We ran DD-PBE0 on Te substituting for Sn in Sr3Sn2O7 (space group Cmcm) (1 in 4) and found that its calculated widest band gap in the vicinity of the Fermi level is 3.065 eV and its calculated highest occupied to lowest unoccupied eigenvalue gap is 3.065 eV.
When MnAlGe (P4/nmm) is measured, the ordered moment is 1.7 μB (Cu2Sb type, for Mn, M(I) site). When Cu2Sb-type MnAlGe (space group P4/nmm) is calculated with DFT (r2SCAN), the electronic DOS in a window of about ±0.4 eV centered on the Fermi energy is 0.351 states/eV per atom, the spin polarization around the Fermi energy is 30.66 % and the maximum spin magnetic moment on a single atom is 2.592 Bohr magnetons.
We ran hybrid DFT (HSE06) on La4LuScO9 (space group Cm) and found that its unit-cell edge length a is 18.84 Å, its unit-cell edge length b is 3.935 Å and its lattice constant c is 6.461 Å.
We ran DFT-PBEsol on a neutral Fe self-interstitial in Zr2FePtSb2 (space group I-42d, No. 122) (24-atom cell) and found that its total magnetic moment per cell is 2 Bohr magnetons and its maximum spin magnetic moment on a single atom is 1.854 Bohr magnetons.
When Rb on the Ba site in B8 BaO (1 in 18) is calculated with hybrid DFT (HSE06), the substitution energy is 4.5 eV.
We ran SG4 on the (100) surface of Ca2Zr3O8 (space group C2/m) (10.5 Å film) (remark: doubtful: it includes the strain energy of another functional's geometry) and found that its surface energy γ is 0.7 J m-2.
When Ru on the In site (site 2 of 6) in In6Al2P7Sb (space group R3m, No. 160) (1 in 18) is calculated with r²SCAN+rVV10 (remark: doubtful: the moment doesn't fit the electron count, so bands are partly filled on this k-mesh), the total magnetic moment per cell is 1.25 Bohr magnetons and the maximum spin magnetic moment on a single atom is 0.571 Bohr magnetons.
When GeAs2 (space group C2/m, No. 12) is calculated with DFT-PBEsol, the lattice constant c is 2.682 Å, the calculated density is 6.402 g/cm^3, the average nearest-neighbor distance is 2.660 Å, the mean bond length at the Ge site for 6-fold coordination is 2.662 Å and the mean bond length at the As site for 6-fold coordination is 2.689 Å.
When Zn2Ga2Al3 (space group C2/m, No. 12) is calculated with DFT-PBEsol, the mean atomic volume is 16 Å3/atom.
We ran rMS-RPBEl on Ga4PBiSb2 (space group P-42m, No. 111) and found that its calculated E_g is 0.0 eV.
When the (010) surface of Gd2B3C2 (space group Cmmm) (13.6 Å film) is calculated with DFT-PBEsol, the electronic DOS in a window of about ±0.2 eV centered on the Fermi energy is 0.389 states/eV per atom, the spin polarization around the Fermi energy is -16.93 % and the maximum spin magnetic moment on a single atom is 6.939 Bohr magnetons.
When rosiaite-type PbSb2O6 is calculated with SCAN, the enthalpy of formation is -1.6 eV atom⁻¹.
When Pb on the Si site in γ-Nb5Si3 (1 in 12) is calculated with MACE-MPA-0 (machine-learned potential), the substitution energy is 3.0 eV.
When a V5Mo4Rh(101) slab (space group P4/mmm, No. 123) (8.9 Å film) is calculated with r²SCAN+SOC, the electronic DOS in a window of about ±0.2 eV centered on the Fermi energy is 0.889 states/eV per atom.
We ran hybrid DFT (HSE06) on Sr2LiAgTe2F2 (space group P-4m2, No. 115) and found that its calculated E_g is 2.8 eV.
We ran hybrid DFT (HSE06) on Tl2ZrCl4Br2 (space group C2/m) and found that its mean atomic volume is 33 Å3/atom.
We ran DFT-PBEsol on a neutral Se vacancy in a sheet of InSbSeTe2 (35-atom cell) (remark: doubtful) and found that its VBM depth below vacuum is 4.9 eV.
When SrCa2MgAu4 (space group R-3m) is calculated with DFT-PBEsol, the stiffness matrix element C33 is 39.16 GPa, the stiffness matrix element C44 is 8.81 GPa, the Poisson's ratio (Voigt–Reuss–Hill average) is 0.383, the aggregate compressional wave velocity V_P is 2.515 km/s, the transverse acoustic velocity v_T in polycrystalline form is 1.094 km/s and the elastic Debye temperature θ_D is 129.9 K.
We ran DFT (r2SCAN) on a neutral As-on-Sb antisite (site 4 of 4) in In8PAs3Sb4 (space group Pm, No. 6) (32-atom cell, from the pure elements) and found that its formation energy is -0.3 eV.
When Cs3RbGd4Se8 (space group R-3m, No. 166) is calculated with DFT (r2SCAN), the mean atomic volume is 33 Å3/atom.
When the (101) surface of RhCu4Zn5 (space group P4/mmm) (8.7 Å film) is calculated with hybrid DFT (HSE06), the electronic DOS in a window of about ±0.2 eV centered on the Fermi energy is 0.296 states/eV per atom.
When Pt on the Cu site in chalcopyrite CuBS2 (1 in 8) is calculated with DFT (r2SCAN), the unit-cell edge length a is 5.036 Å, the lattice constant c is 8.952 Å, the mean distance between the dopant and its 4 nearest neighbours is 2.322 Å and the per-atom volume change ΔV/V_0 is 1.005 %.
We ran DFT-PBEsol on Mg5CdGa2 (space group Amm2, No. 38) and found that its mean atomic volume is 20 Å3/atom.
When a neutral Co-on-Pd antisite in antiperovskite Co3PdN (35-atom cell) is calculated with DFT (r2SCAN), the average outward breathing displacement of the defect's nearest neighbours is -0.068 Å and the largest host-atom relaxation distance is 0.070 Å.